DFT results

tetragonal NaTi₃Ru₃AlTe [I4̄m2] was studied in r2SCAN meta-GGA, where its B0 equals 90 GPa.
monoclinic Rb₄V₂O₇ [C2/m] was studied in r2SCAN meta-GGA, where its B0 equals 34 GPa.
tetragonal Ir₂Au₂Be₃ [I4/mmm] was studied in r2SCAN meta-GGA, where its B0 equals 195 GPa.
Within r2SCAN meta-GGA, orthorhombic Mg₄Ag₁₁Be [Amm2] is found to have a B0 of 90 GPa.
Within r2SCAN meta-GGA, Y3Sc2Ga3O12 [Ibca] is found to have a B0 of 162 GPa.
Within DFT (PBEsol), tetragonal CsSc₂OTe₂ [P4/mmm] is found to have a B0 of 41 GPa.
orthorhombic Pt₃InGe₅ [Imm2] was studied in r2SCAN meta-GGA, where its B0 equals 125 GPa.
Within r2SCAN meta-GGA, TlReO4 [I41/a] is found to have a B0 of 26 GPa. Experimentally, TlReO4 (phase not stated) has a bulk modulus of 26 GPa.